First-principles data

We ran HSE on a near-interface oxygen interstitial in HfO2/SiO2/strained Si0.75Ge0.25(001) (lattice-matched in plane to Si) (0.0 Å into the Si0.75Ge0.25 from interface 1, the upper (001) face of Si0.75Ge0.25 against SiO2, bonded to 2 Si at charge 0, bonded to 2 Si at charge -2) (remark: one site in one model; one charge is only metastable; its rebonding leaves an atom further out short of a bond; not converged with the cell's size; this method missed its lab check; includes rebonding) and found that its vertical level above valence band of Si0.75Ge0.25 (charge -1 to -2) is 1.31 eV, its relaxation energy after the vertical transition (charge -1 to -2) is 0.29 eV and its mass-weighted displacement ΔQ between the charge states (-1/-2) is 10.5 amu^½ Å.

When interstitial H near the interface of SiO2 on relaxed Si0.75Ge0.25(001) (8.6 Å into the Si0.75Ge0.25 from interface 1, bonded to 2 Si at charge +1, bonded to 1 Si at charge -1) is calculated with HSE (remark: one site in one model; a metastable level; this method missed its lab check), the vertical level above valence band of Si0.75Ge0.25 (charge +1 to 0) is 0.83 eV, the relaxation energy after the vertical transition (charge +1 to 0) is 0.07 eV, the vertical level above valence band of Si0.75Ge0.25 (charge 0 to +1) is 0.68 eV, the relaxation energy after the vertical transition (charge 0 to +1) is 0.08 eV and the mass-weighted displacement ΔQ between the charge states (+1/0) is 1.1 amu^½ Å.

When a Ge vacancy near the interface of pseudomorphic Si on Si0.75Ge0.25(001) (distance from interface 1 into Si0.75Ge0.25 = 2.1 Å, 4 bonds to Si) is calculated with HSE (remark: one site in one model; one charge is only metastable; this method missed its lab check), the vertical level above valence band of Si0.75Ge0.25 (charge +2 to +1) is -0.02 eV, the relaxation energy after the vertical transition (charge +2 to +1) is 0.13 eV, the vertical level above valence band of Si0.75Ge0.25 (charge +1 to +2) is -0.32 eV, the relaxation energy after the vertical transition (charge +1 to +2) is 0.17 eV and the mass-weighted displacement ΔQ between the charge states (+2/+1) is 4.7 amu^½ Å.